First-principles data

| Crystal | Symmetry | System | Functional | Remark | Result |
|---|---|---|---|---|---|
| diamond cubic Si | - | interstitial arsenic atom, charge state +1 | r²SCAN | - | minimum arsenic–silicon separation r_min 2.36 angstrom; As–Si stretching force constant for the nearest Si atom 7.6 eV/Å²; 2nd shortest As-Si interatomic distance around As 2.41 angstrom; As–Si stretching force constant for the 2nd nearest Si atom 5.5 eV/Å²; distance from As to each of its 3rd to 4th closest Si neighbors 2.47 angstrom; radial force constant per pair for the 3rd to 4th shortest As–Si distances 4.6 eV/Å² |
| heavily doped SiGe (F-43m) with 0.926% substitution of Ge by Bi ([Bi] = 2.2×10²⁰ cm⁻³) | - | periodically doped ordered alloy, neutral impurities, r2SCAN cell parameters from before doping, excluding SOC | TASK on r²SCAN geometries | not checked against measurements | doping-induced energy shift of the bottom level of the split CB edge manifold -0.073 eV; spectral weight of the lowest sublevel of the split CBM 45 %; doping-induced energy shift of the second level from the bottom of the split CB edge manifold -0.015 eV; Bloch spectral weight of the next-to-lowest level of the split CB edge 50 % |
| the aqueous cleavage of the Hf-N bond of Hf(OH)3-NHHf(OH)3 (a cluster model of the oxidised surface of a nitride of Hf) by HCl | - | 3 further explicit waters, etchant at 1 mol/L, its parts already together, a path on which the metal first binds the new group | ωB97M-V/SMD//B3LYP-D4 | this method missed its lab check; the change with temperature is unreliable; the metal has fewer neighbors than in many solids, so may react far more easily than its film; the metal may hold too few waters; ωB97M-V's barriers on metals are below measured ones; forms with a further bridge, which can be much lower, were left out | Gibbs energy of activation at 80 °C taken as the largest increase from the reactants or any preceding minimum 63.9 kJ mol⁻¹; decadic logarithm of the Eyring–Polanyi rate per bond in s⁻¹ at 80 °C with the pre-formed etchant complex at 1 mol dm⁻³ 3.4 |
| amorphous Al2O3 surface bearing 7.2 OH groups per nm² | - | reaction O-H* + Mo(MeCp)(CO)2(NO) → O-Mo(CO)2(NO)* + MeCpH (Mo(MeCp)(CO)2(NO) = dicarbonyl(methylcyclopentadienyl)(nitrosyl)molybdenum) at a full inhibitor layer of (dimethylamino)trimethylsilane (bound by SiMe3(NMe2) + H* → SiC3H9* + C2H7N; 2.7 per nm²), 1.11 nm² supercell, gas pressure 10 Pa | transition-state theory on ωB97M-V//r²SCAN+rVV10 | not checked against measurements; from a constrained structure, not a true saddle; one patch of a glass that a learned potential made; the slab has a lower form; with estimated vibrations | Arrhenius Ea of the reaction from the adsorbed state at 250 °C 2.47 eV; decadic logarithm of the rate coefficient in s⁻¹ for reaction out of the adsorbed state at 250 °C -12.1; log10 of the reverse rate constant in s⁻¹ at 250 °C 11.3; log10 of the reaction probability at 250 °C -22.8 |
| reaction RuO(cymene)* → Ru(cymene)* + O* on Ru(10-15) | - | cymene: p-cymene | optB88-vdW//rev-vdW-DF2 | the same calculation in rev-vdW-DF2 missed its lab check; a bond is so stretched that an adsorbate may be little more than its pieces; the barrier may be far too high, as the path may not begin at the reactant's lowest pose | activation energy from the adsorbed reactant 0.43 eV |
| wurtzite AlN | P63mc | interstitial Ti | DD-RSH-CAM | a lower state may be missing; this method missed its lab check on levels | PL band width W(300 K) for electron capture by the +3 state 0.70 eV |
| gaseous OsCl3 | - | name: osmium trichloride | ωB97M-V without VV10//ωB97X-D3(BJ) | - | permanent electric dipole moment 0.43 D |
| gaseous Sn(allyl) | - | name: (allyl)tin | binary-encounter-Bethe (BEB) theory on Hartree-Fock orbitals with an ωB97M-V threshold | not checked against measurements | Maxwellian electron-impact ionization rate coefficient at Te = 2 eV 1.9e-15 m³/s; Maxwellian electron-impact ionization rate coefficient at Te = 3 eV 8.4e-15 m³/s; Maxwellian electron-impact ionization rate coefficient at Te = 5 eV 3.3e-14 m³/s; Maxwellian electron-impact ionization rate coefficient at Te = 10 eV 1.2e-13 m³/s |
| interstitial H at the coincidence interface of Si-terminated NiSi2(111) with Ti-terminated TiN(111) | - | one solute per 0.88 nm² of interface, lattice-matched at 7:12 surface cells with a 10.9° twist, mismatch strain of -2.8% and -2.8% taken up by TiN | GGA-PBEsol | the same calculation in r2SCAN missed its lab check; an idealized interface, with no sites tried inside the TiN; the conductor would break within itself first | change in ideal work of separation per segregant atom, Rice-Wang thermodynamic model, segregant on the NiSi2 fracture surface (negative if embrittling) 0.09 eV |
| gaseous WOI2 | - | name: diiodooxotungsten | ωB97M-V//ωB97X-D3(BJ) | - | ΔE for cation relaxation from the neutral equilibrium structure -0.12 eV; anion energy change on optimisation from the neutral molecule's geometry -0.08 eV |
| amorphous InGaZnO4 | - | O atom (bonded to 1 In, 1 Ga and 1 Zn; 3.19 Å from the defect) at interstitial H (charge -1; as H on metal; nearest metals Zn at 1.6 Å, Zn at 1.8 Å, Ga at 2.6 Å, Zn at 2.7 Å and In at 3.2 Å) | r²SCAN | such values missed their lab check; a learned potential made the glass; usually not the lowest form at this charge | ¹⁷O quadrupolar coupling constant C_Q 5.09 MHz; EFG asymmetry parameter η 0.70 |
| gaseous Ta(SH) | - | name: (sulfanyl)tantalum | PBE0-D3(BJ)//ωB97X-D3(BJ) | the singlet is spin-contaminated, so the true gap is probably about twice this; a ground state's spin is unsure | ΔE_elec(singlet − triplet) 0.32 eV |
| a-In-Zn-O (cation ratio In:Zn = 2:1) | - | Zn atom (bonded to 4 O at 1.90 to 2.08 Å), quenched, defect-free, sample ID 2 | HSE06 on r²SCAN geometries | such values missed their lab check; a learned potential made the glass; the sign means little, as η is near 1 | ⁶⁷Zn quadrupolar coupling constant C_Q 24.5 MHz |
| CH2NH2* → CH2* + NH2* over the Si-terminated (011) facet of RhSi (MnP-type structure, b < a < c) | - | - | harmonic transition-state theory on RPBE//rev-vdW-DF2 | - | log10 k_fwd (s⁻¹) at 200 °C 4.1; log10 k_fwd (s⁻¹) at 300 °C 5.7; log10 k_fwd (s⁻¹) at 400 °C 6.9; log10 of the reverse rate constant in s⁻¹ at 300 °C, per site at unit coverages -0.2 |
| amorphous TiO2 surface bearing 4.1 OH groups per nm² | - | reaction [C4H10O3P]H* + Hf(NMe2)4 → [C4H10O3P]Hf(NMe2)3* + HNMe2 (Hf(NMe2)4 = tetrakis(dimethylamido)hafnium) at a full inhibitor layer of butylphosphonic acid (bound by BuPO3H2 + OH* → PC4H10O3* + H2O; 3.4 per nm²), 1.46 nm² supercell, gas pressure 10 Pa | transition-state theory on optB88-vdW//r²SCAN+rVV10 | not checked against measurements; from a constrained structure, not a true saddle; one patch of a glass that a learned potential made; the separated products may be too high; with estimated vibrations | log10 of net reaction events per site per second at 150 °C, disregarding competing reactions 4.1; log10 of net reaction events per site per second at 250 °C, disregarding competing reactions 4.1; log10 of net reaction events per site per second at 350 °C, disregarding competing reactions 4.0 |
| [Al(C6H16NO3)(OH)(H2O)4]3+ in water | - | octahedral, singlet, ligand bound by 1 alcohol OH, protonated at alcohol O ×2, amine N and coordinated alcohol O; ligand, in any protonation state: triethanolamine | ωB97M-V/SMD//B3LYP-D4 with no outer waters | - | HOMO energy level (E_HOMO) -10.777 eV; LUMO eigenvalue (state may have diffuse character) 0.362 eV; Gibbs energy of solvation in a continuum solvent -1645.6 kJ mol⁻¹; electric dipole moment μ (centre-of-mass origin) 7.26 D |